Simulation summary

* gas-phase WOCl₄···AlH₃ adduct formed prior to ligand exchange to WH(O)Cl₃ and AlH₂Cl, S = 0: ωB97X-D3(BJ) ΔS with respect to the free reactants at 298 K and 1 bar -150.1 J/(mol K), W–Al distance for the extra bond between the two reactants 2.81 angstrom, MBO(W–Al) for the additional bond between reactants 1 and 2 0.24, O–Al distance for the extra bond between the two reactants 1.85 angstrom, MBO(O–Al) for the additional bond between reactants 1 and 2 0.64, Σq_Hirshfeld (atoms of reactant 1) -0.05 e
* reactant complex of the gas-phase oxidative addition Rh(C2H4)(acac) + Si2H6 → Rh(C2H4)(SiH3)2(acac), singlet; acac: acetylacetonate: ωB97X-D3(BJ) ΔS with respect to the free reactants at 298 K and 1 bar -171.3 J/(mol K), Rh–H distance for the extra bond between the two reactants 1.59 angstrom, MBO(Rh–H) for the additional bond between reactants 1 and 2 0.57, Σq_Hirshfeld (atoms of reactant 1) 0.12 e